Calculated properties

Within r²SCAN+U+rVV10 fit to orders, Monte Carlo, CsCoCl₃ (cesium cobalt trichloride) in Pm3̄m is found to have a Néel temperature by the fit to orders of 176 K. As measured, CsCoCl3 (P63/mmc) has a Néel temperature of 21.5 K (upper of two successive magnetic transitions (TN1)).
Cs₂MnF₄ (cesium tetrafluoromanganate(II)) in I4/mmm was studied in r²SCAN+U fit to orders, Monte Carlo, where its Néel temperature by the fit to orders equals 27 K.
Within r²SCAN+U fit to orders, Monte Carlo, cubic thallium manganese chloride is found to have a Néel temperature by the fit to orders of 105 K. Experimentally, TlMnCl3 (phase not stated) has a Néel temperature of 120 K (magnetometry).
Within r²SCAN fit to orders, Monte Carlo, CoF₃ (cobalt trifluoride) in C2/c (transition: Néel) is found to have a Néel temperature by the fit to orders of 427 K. When CoF3 (R-3c) is measured, the Néel temperature is 460 K (Mössbauer spectroscopy).
KNiF₄ in Cmcm (transition: Néel) was studied in r²SCAN+U fit to orders, Monte Carlo, where its Néel temperature by the fit to orders equals 100 K.
Within r²SCAN+U fit to orders, Monte Carlo, BaFe₂O₄ (barium monoferrite) in P3̄1m (transition: Néel) is found to have a Néel temperature by the fit to orders of 540 K. Experiment gives BaFe2O4 (orthorhombic, Cmc21) a Néel temperature of 880 K.
CsNiO₂ in I4̄2d was studied in r²SCAN+U fit to orders, Monte Carlo, where its Néel temperature by the fit to orders equals 768 K.
CoF₂ (cobalt(II) fluoride) in Pa3̄ was studied in r²SCAN+U fit to orders, Monte Carlo, where its Néel temperature by the fit to orders equals 10 K. Experimentally, CoF2 (tetragonal, P42/mnm) has a Néel temperature of 38 K.
BaMnO₂ in P3₁21 (transition: Néel) was studied in r²SCAN+U fit to orders, Monte Carlo, where its Néel temperature by the fit to orders equals 209 K.
Rb2NiMnBr6 in P4/mbm (transition: Néel) was studied in r²SCAN+U+rVV10 fit to orders, Monte Carlo, where its Néel temperature by the fit to orders equals 249 K.
CsMnCl₄ in P2₁/c was studied in r²SCAN+U fit to orders, Monte Carlo, where its Néel temperature by the fit to orders equals 143 K.
Li2Mn3O7 in C2/m (transition: Néel) was studied in r²SCAN+U fit to orders, Monte Carlo, where its Néel temperature by the fit to orders equals 83 K.
Within r²SCAN+U fit to orders, Monte Carlo, calcite-type iron borate in R3̄c (transition: Néel) is found to have a Néel temperature by the fit to orders of 304 K. When it is measured, the Néel temperature is 348 K.
Within r²SCAN+U fit to orders, Monte Carlo, NaNiF₄ in Cmc2₁ (transition: Néel) is found to have a Néel temperature by the fit to orders of 93 K.
Within r²SCAN+U fit to orders, Monte Carlo, K2NiF4-type potassium tetrafluorocobaltate(II) is found to have a Néel temperature by the fit to orders of 56 K. In the lab, it shows a Néel temperature of 107 K.
KNiCl₃ (potassium nickel trichloride) in Pm3̄m was studied in r²SCAN+U+rVV10 fit to orders, Monte Carlo, where its Néel temperature by the fit to orders equals 377 K.
Within r²SCAN+U fit to orders, Monte Carlo, CoFeF6 in P2/m (transition: Néel) is found to have a Néel temperature by the fit to orders of 558 K.
Within r²SCAN+U fit to orders, Monte Carlo, KAgNi₂F₆ in Pmn2₁ is found to have a Néel temperature by the fit to orders of 162 K.
Within r²SCAN fit to orders, Monte Carlo, CrMnAs in R3̄m (transition: Néel) is found to have a Néel temperature by the fit to orders of 1009 K.
Within r²SCAN+U fit to orders, Monte Carlo, LaMoO₃ in R3̄c (transition: Néel) is found to have a Néel temperature by the fit to orders of 299 K.
cubic perovskite TlCoF₃ was studied in r²SCAN+U fit to orders, Monte Carlo, where its Néel temperature by the fit to orders equals 109 K. Experiment gives it a Néel temperature of 94 K.
K₂MgCoF₆ in P4/mmm was studied in r²SCAN+U fit to orders, Monte Carlo, where its Néel temperature by the fit to orders equals 58 K.
orthorhombic LaFeO3 in Pnma (transition: Néel) was studied in r²SCAN+U fit to orders, Monte Carlo, where its Néel temperature by the fit to orders equals 612 K. When it is measured, the Néel temperature is 738 K (orthorhombic distorted perovskite, canted antiferromagnet, printed as Curie temperature).
CrMoO₃ in R3̄ (transition: Néel) was studied in r²SCAN+U fit to orders, Monte Carlo, where its Néel temperature by the fit to orders equals 630 K.
K2NiMnCl6 in P4/mmm was studied in r²SCAN+U fit to orders, Monte Carlo, where its Néel temperature by the fit to orders equals 233 K.
Within PBE+U fit to orders, Monte Carlo, Mn₂F₅ in C2/m (transition: Néel) is found to have a Néel temperature by the fit to orders of 163 K. In the lab, Mn2F5 (phase not stated) shows a Néel temperature of 54 K (magnetic measurements).
Within r²SCAN fit to orders, Monte Carlo, Cs₂Co₂O₅ in P3̄c1 (transition: Néel) is found to have a Néel temperature by the fit to orders of 885 K.
CsMo₂F₇ in P4/mmm (transition: Néel) was studied in r²SCAN+U fit to orders, Monte Carlo, where its Néel temperature by the fit to orders equals 145 K.
Within PBE+U fit to orders, Monte Carlo, Fe₂OF₄ in P2/m (transition: Néel) is found to have a Néel temperature by the fit to orders of 506 K.
Ruddlesden-Popper K₃Mn₂F₇ was studied in r²SCAN+U fit to orders, Monte Carlo, where its Néel temperature by the fit to orders equals 56 K. Measurements on K3Mn2F7 (I4/mmm) find a Néel temperature of 58 K.
Within r²SCAN+U fit to orders, Monte Carlo, LiMn₂F₆ in P1 is found to have a Néel temperature by the fit to orders of 192 K.
CoFeO(PO₄) in C2/c (transition: Néel) was studied in r²SCAN+rVV10 fit to orders, Monte Carlo, where its Néel temperature by the fit to orders equals 385 K.